- otherwise bare Si(001)-2×1, band of the bend of SiH bonded to three Si (2 modes per cell) at the reacting site before the step Cl* + H* → HCl(g) (at the two atoms of one dimer (Si-Cl and Si-H)), 2.4 nm² cell: r²SCAN+rVV10 min. harmonic freq. in the band 608 cm^-1, harmonic vibrational frequency of the band's highest mode 621 cm^-1
- GaInO$_{4}$Zn (space group P2/m), Ir at the Ga position, Ga and Zn ordered in rows, charge +3, spin 1/2, about Cs symmetry, nucleus: In with 6 O at 2.12 to 2.31 Å, 3.71 Å from the atom with the most spin, mean of 2 alike: DFT-HSE06 (remark: the isotropic part lacks core polarization) ¹¹⁵In isotropic hyperfine constant -41.9 MHz, ¹¹⁵In anisotropic HF coupling A$_{aniso}$ (A∥ = A$_{iso}$ + 2A_aniso) 2.34 MHz
- amorphous SiO2 with 4.1 OH per nm², etch step (*O)3SiF + HCl(g) → (*O)2SiClF + *OH (HCl breaking the Si-O back bond), at a site where one Si atom starts bonded to F at 1.59, O at 1.60, O at 1.63, O at 1.63 Å, 1.45 nm² cell: transition-state theory on r²SCAN+rVV10 (remark: this method missed its lab check on barriers; one patch of a glass that a learned potential made; one site of one small amorphous model; the reference surface relaxed to a lower form; the surface is metastable, as it has a lower form) log10 of the rate per vacant site in s⁻¹ for barrier crossing from the gas phase, 1 Torr and 25 °C -14.8, log10 of the rate per vacant site in s⁻¹ for barrier crossing from the gas phase, 1 Torr and 250 °C -7.4, log10 of the rate per vacant site in s⁻¹ for barrier crossing from the gas phase, 1 Torr and 600 °C -3.3, log10 of the first-order rate constant in s⁻¹ for reaction of the adsorbed reactant at 25 °C -12.0, log10 of the first-order rate constant in s⁻¹ for reaction of the adsorbed reactant at 250 °C -1.6, log10 of the first-order rate constant in s⁻¹ for reaction of the adsorbed reactant at 600 °C 3.9
- bond scission of adsorbed SiF$_{2}$ that gives SiF* and F* on tungsten (110): harmonic transition-state theory on r²SCAN+rVV10//rev-vdW-DF2 (remark: the same calculation in rev-vdW-DF2 missed its lab check on barriers) base-10 logarithm of the forward reaction rate constant in s⁻¹ at 200 °C 10.4, base-10 logarithm of the forward reaction rate constant in s⁻¹ at 300 °C 10.8, base-10 logarithm of the forward reaction rate constant in s⁻¹ at 400 °C 11.1, base-10 logarithm of the per-site reverse rate constant in s⁻¹ at 300 °C and unit coverages 6.5, log10 of the fraction of gas-phase collisions with the surface that lead to reaction at 300 °C 0.0
- gaseous Bi(NMe2)3⁺, doublet, cation of: tris(dimethylamido)bismuth: ωB97X-D3(BJ) charge on the Bi atom from Hirshfeld population analysis (HPA) 0.69 e, q$_{min}$ (Hirshfeld, one NMe2 ligand) -0.04 e, max. Hirshfeld charge per NMe₂ ligand 0.37 e, Bi Hirshfeld spin population 0.00, lowest Hirshfeld group spin population among the N(CH3)2 ligands 0.00, maximum Hirshfeld spin population (α − β) of one N(CH₃)₂ fragment 0.96
- vacancy-compensated Ca-doped Pca2₁ Hf$_{0.5}$Zr$_{0.5}$O$_{2}$, Ca on 3.12% of cation sites and vacancies on 1.56% of O sites, (111) film at -2% biaxial strain, one quasi-random Zr16Hf15CaO63 cell: HSE06 on r²SCAN+rVV10 geometries (remark: not checked against measurements) calculated E$_{g}$ (counting any defect levels) 5.2 eV
- single Cr adatom on a free-standing pristine 1T-PtSe$_{2}$ monolayer, where it lands: r²SCAN+rVV10 Bader effective charge of Cr, positive for electron loss 0.79 e, Hirshfeld spin population of Cr, N↑ − N↓ 4.46 μB, M$_{tot}$ 6 μB, distance of closest approach between Cr and Se atoms 2.53 Å
- H interstitial in 2:3:1 (In:Ga:Zn) amorphous In-Ga-Zn oxide, 174-atom sample no. 5: DFT-r2SCAN (remark: a learned potential made the glass; not checked against measurements) site-averaged energy over all O sites above the lowest-energy form found, q = +1 1.07 eV, standard deviation of the energy over all O sites, charge +1 0.41 eV
- Ga-doped wurtzite AlN with Ga on 66.7% of cation sites, stress-free, one quasi-random Ga32Al16N48 cell, single domain: DFT (LDA) (remark: the same calculation in r2SCAN+rVV10 missed its lab check) piezoelectric coefficient d$_{33}$ 3.4 pm/V, piezoelectric coefficient d$_{31}$ -1.7 pm/V, piezoelectric coefficient d$_{15}$ -3.5 pm/V, film piezoelectric modulus d33,f under substrate clamping, along c 2.51 pm/V
- polar orthorhombic (Pca21) HfO2, (111) film at -2% biaxial strain, uniform polarization reversal with the polar and spacer layers swapping roles: r²SCAN+rVV10 (remark: not checked against measurements) ferroelectric switching barrier 69.9 meV per formula unit, spontaneous polarization P$_{s}$ (half the switched charge along c) 57.9 μC/cm2, P$_{s}$ along the film normal 34.6 μC/cm2
- Si3N4 (space group P63/m), β-Si3N4-type structure, in tension along [10-10], other stresses relaxed: DFT-PBEsol true stress at 15% tensile strain 47.4 GPa, true stress at 17.5% tensile strain 53.4 GPa, true stress at 20% tensile strain 57.9 GPa, true stress at 21% tensile strain 59.0 GPa, true stress at 21.4% tensile strain 59.3 GPa, true stress at 21.9% tensile strain 59.5 GPa
- amorphous In-Ga-Zn oxide (In:Ga:Zn = 3:1:2), O atom (bonded to 2 In, 1 Ga and 1 Zn; to 2 In and 1 Ga without the defect; 3.93 Å from the defect) at interstitial H (charge +1; as a hydroxyl; nearest metals Zn at 2.3 Å, Zn at 2.5 Å, Zn at 2.5 Å, In at 2.6 Å and In at 2.7 Å): DFT-r2SCAN (remark: such values missed their lab check; a learned potential made the glass) ¹⁷O QCC (C_Q) 3.43 MHz, η$_{Q}$ 0.56